Computed values

When Mo<sub>6</sub>Nb<sub>2</sub>Ta (No. 12) (-3% axial strain in the [100] direction) is calculated with PBEsol, the electronic density of states near the Fermi level (within about 0.2 eV) is 0.508 states/eV per atom, the E(ε) − E(0) is 12.85 meV/atom and the σ<sub>uniaxial</sub> (tensile > 0) is -8.524 GPa.